DFT results

At the detailed balance with unit sticking on rev-vdW-DF2 level, cyclo[CH₂CH₂CH₂CH₂CH₂CH₂] on Si-terminated tetragonal WSi₂(112) (remark: this method missed its lab check on binding energies) shows a log10(k_des/s⁻¹) at 200 °C of 10.9, a log10(k_des/s⁻¹) at 300 °C of 11.6 and a log10(k_des/s⁻¹) at 400 °C of 12.0.
At the detailed balance with unit sticking on optB88-vdW//rev-vdW-DF2 level, the Si-terminated TiSi(210) slab with SiI₂ adsorbed (bulk axes b < c < a) (remark: the same calculation in rev-vdW-DF2 missed its lab check on binding energies; a bond is so stretched that an adsorbate may be little more than its pieces) shows a log10(k_des/s⁻¹) at 200 °C of -13.0, a log10(k_des/s⁻¹) at 300 °C of -7.8 and a log10(k_des/s⁻¹) at 400 °C of -4.2.
At the detailed balance with unit sticking on rev-vdW-DF2 level, Al(CH<sub>3</sub>CH(CH<sub>2</sub>)CH<sub>3</sub>)2Cp adsorbed on the Al/Rh-terminated RhAl(110) surface (remark: this method missed its lab check on binding energies; some starts fell apart, so it may be short-lived) shows a log10(k_des/s⁻¹) at 200 °C of -7.5, a log10(k_des/s⁻¹) at 300 °C of -2.6 and a log10(k_des/s⁻¹) at 400 °C of 0.7.
According to detailed balance with unit sticking on rev-vdW-DF2, CH₃Br* on Mo(321) (remark: this method missed its lab check on binding energies) has a log10(k_des/s⁻¹) at 200 °C of 4.5, a log10(k_des/s⁻¹) at 300 °C of 6.3 and a log10(k_des/s⁻¹) at 400 °C of 7.5.
At the detailed balance with unit sticking on rev-vdW-DF2 level, SiBr₂Cl₂* on Si-terminated NbSi₂(101̄2) (remark: this method missed its lab check on binding energies) shows a log10(k_des/s⁻¹) at 200 °C of 12.6, a log10(k_des/s⁻¹) at 300 °C of 13.3 and a log10(k_des/s⁻¹) at 400 °C of 13.7.
At the detailed balance with unit sticking on optB88-vdW//rev-vdW-DF2 level, Al(acac)I2 adsorbed on Al-terminated θ-CuAl2(001) (acac: acetylacetonate) (remark: the same calculation in rev-vdW-DF2 missed its lab check on binding energies; an adsorbate has partly split) shows a log10(k_des/s⁻¹) at 200 °C of -6.1, a log10(k_des/s⁻¹) at 300 °C of -1.5 and a log10(k_des/s⁻¹) at 400 °C of 1.6.
At the detailed balance with unit sticking on optB88-vdW//rev-vdW-DF2 level, Si₃H₈ on Ni/Si-terminated NiSi(111) (remark: the same calculation in rev-vdW-DF2 missed its lab check on binding energies; some starts fell apart, so it may be short-lived) shows a log10(k_des/s⁻¹) at 200 °C of 9.8, a log10(k_des/s⁻¹) at 300 °C of 10.9 and a log10(k_des/s⁻¹) at 400 °C of 11.7.
At the detailed balance with unit sticking on rev-vdW-DF2 level, CH₃CN on Co/Si-terminated CoSi(100) (remark: this method missed its lab check on binding energies) shows a log10(k_des/s⁻¹) at 200 °C of 3.2, a log10(k_des/s⁻¹) at 300 °C of 5.5 and a log10(k_des/s⁻¹) at 400 °C of 7.0.
According to detailed balance with unit sticking on rev-vdW-DF2, CH3Cl adsorbed on Si-terminated C54-TiSi2(111) (remark: this method missed its lab check on binding energies) has a log10(k_des/s⁻¹) at 200 °C of 12.4, a log10(k_des/s⁻¹) at 300 °C of 12.8 and a log10(k_des/s⁻¹) at 400 °C of 13.0.
At the detailed balance with unit sticking on rev-vdW-DF2 level, CH4 adsorbed on Mo/Si-terminated tetragonal MoSi2(110) (remark: this method missed its lab check on binding energies) shows a log10(k_des/s⁻¹) at 200 °C of 11.4, a log10(k_des/s⁻¹) at 300 °C of 11.7 and a log10(k_des/s⁻¹) at 400 °C of 11.9.
According to detailed balance with unit sticking on r2SCAN+rVV10//rev-vdW-DF2, RuCp2 adsorbed on Ru/Si-terminated CsCl-type RuSi(110) (remark: the same calculation in rev-vdW-DF2 missed its lab check on binding energies) has a log10(k_des/s⁻¹) at 200 °C of 8.9, a log10(k_des/s⁻¹) at 300 °C of 10.1 and a log10(k_des/s⁻¹) at 400 °C of 10.9.
According to detailed balance with unit sticking on rev-vdW-DF2, Al(CH3CH(CH2)CH3)2(CH3CH(CH3)O) adsorbed on Al-terminated Al3Ti(110) (remark: this method missed its lab check on binding energies; some starts fell apart, so it may be short-lived) has a log10(k_des/s⁻¹) at 200 °C of -1.8, a log10(k_des/s⁻¹) at 300 °C of 1.8 and a log10(k_des/s⁻¹) at 400 °C of 4.3.
According to detailed balance with unit sticking on optB88-vdW//rev-vdW-DF2, CH₃CHO on Al/Co-terminated CoAl(110) (remark: the same calculation in rev-vdW-DF2 missed its lab check on binding energies) has a log10(k_des/s⁻¹) at 200 °C of 3.0, a log10(k_des/s⁻¹) at 300 °C of 5.6 and a log10(k_des/s⁻¹) at 400 °C of 7.4.
At the detailed balance with unit sticking on optB88-vdW//rev-vdW-DF2 level, H₂O* on Ru(0001) (remark: the same calculation in rev-vdW-DF2 missed its lab check on binding energies) shows a log10(k_des/s⁻¹) at 200 °C of 9.0, a log10(k_des/s⁻¹) at 300 °C of 10.0 and a log10(k_des/s⁻¹) at 400 °C of 10.6.
According to detailed balance with unit sticking on optB88-vdW//rev-vdW-DF2, F* on Ir(111) (remark: the same calculation in rev-vdW-DF2 missed its lab check on binding energies) has a log10(k_des/s⁻¹) at 200 °C of -23.7, a log10(k_des/s⁻¹) at 300 °C of -17.1 and a log10(k_des/s⁻¹) at 400 °C of -12.4.
At the detailed balance with unit sticking on optB88-vdW//rev-vdW-DF2 level, Pt(CH3)2(cod) adsorbed on Si-terminated PtSi(011) (axes b < a < c) (cod: 1,5-cyclooctadiene) (remark: the same calculation in rev-vdW-DF2 missed its lab check on binding energies) shows a log10(k_des/s⁻¹) at 200 °C of -3.6, a log10(k_des/s⁻¹) at 300 °C of 0.3 and a log10(k_des/s⁻¹) at 400 °C of 2.9.